Calculations on an interstitial hydrogen atom complexed with the hafnium vacancy in monoclinic hafnium oxide (space group P2_1/c) (charge -1, atom: Hf with 6 O at 2.03 to 2.21 Å, 3.5 Å from the defect) with r2SCAN yield a ground-state partial charge on hafnium from Bader analysis of 2.61 e and a Hf Bader charge variation ΔQ with respect to the perfect lattice of -0.04 e.